First-principles data

When a 2D sheet of TiSn₃S₈ in P2/m (2L) is calculated with DFT (LDA), the average electron effective mass is 0.42 m0.

When chalcopyrite CdGeAs₂ in I4̄2d is calculated with mBJ, the average electron effective mass is 0.05 m0. In the lab, it shows an electron mass of 0.035 m_e (chalcopyrite, 300 K).

We ran DFT-PBEsol on Sr₂LaTaO₆ in C2/m and found that its average electron effective mass is 0.76 m0.

When RbLi₂BiCl₆ in R3̄ is calculated with BLYP+D3(BJ), the average electron effective mass is 1.08 m0.

When LaScTa₂O₈ in P2 is calculated with MS1, the average electron effective mass is 2.52 m0.

We ran r2SCAN+D3(BJ) on Hf2ZrTi2S10 in C2/m (remark: doubtful) and found that its average electron effective mass is 0.75 m0.

We ran BEEF-vdW on Tl₂O₆BrCl in R3m and found that its average electron effective mass is 0.91 m0.

When Li₃AgCu₂P₂S₈ in C2 is calculated with DFT-PBEsol (remark: doubtful), the average electron effective mass is 1.19 m0.

When Li2BaSrSb2 in P-3m1 is calculated with DFT (LDA), the average electron effective mass is 0.37 m0.

When Tl₂HfSe₃ in P2₁/m is calculated with DFT-r2SCAN, the average electron effective mass is 0.61 m0.

We ran HSE06+D3 on InGaSe₂ in Pmma and found that its average electron effective mass is 0.15 m0.

We ran rVV10 on a sheet of GaSF in Pnnm (2 layers) and found that its average electron effective mass is 0.31 m0.

When BaHfP₂O₈ in C2/m is calculated with mBEEF, the average electron effective mass is 1.24 m0.

When Sr₂CdPAs in Cmc2₁ is calculated with BEEF-vdW, the average electron effective mass is 0.14 m0.

When Au2ZnGeS4 in Pmn21 is calculated with DFT-r2SCAN, the average electron effective mass is 0.42 m0.

We ran optB88-vdW on Cd₂Mg₅ZnTe₈ in Amm2 and found that its average electron effective mass is 0.14 m0.